First-principles data

Sc$_2$Pt$_2$GeSi$_3$ [Cm] was studied in r2SCAN, where its incompressibility equals 137 GPa.
Within r2SCAN, La$_3$B$_2$N$_3$ [P2/m] is found to have an incompressibility of 110 GPa.